hafnium tin telluride Hf2Sn3Te10 (P-3m1, #164), +2% biaxial strain in the (0001) plane by r²SCAN+rVV10 -> density of states N(E) averaged over approximately E_F ± 0.4 eV 0.291 states/eV per atom
In5GaN5As (P3m1) by PET-OMAD-S (machine-learned potential) -> mean atomic volume 16 Å³ per atom
chromium selenide Cr2Se3 (P-31c, #163), +3% biaxial strain in the (0001) plane by PBEsol -> magnetization M 1.2 μ_B/atom
EuNi intermetallic (Cmcm, #63) by PBEsol -> average v_F 0.443 10⁵ m/s, degree of spin polarisation around E_F 93.17 %, highest spin moment of any atom 6.543 μ_B
InAl3Sb3As (P3m1, #156), +2% biaxial strain in the (11-20) plane, other dimensions held by MS-B86bl -> calculated E_gap 0.0 eV
Rh7Co intermetallic (Fm-3m, #225) by PBEsol (remark: not the ground state) -> bulk modulus 279 GPa
In2Ga2AlSb5 (C2) by PBEsol (remark: doubtful: it relaxed to a cell whose proportions differ from the given one's by over 8%) -> mean atomic volume 31 Å³ per atom
copper aluminum oxide CuAlO2 (R3m, #160) by PBEsol -> formation energy from the elements -1.7 eV/atom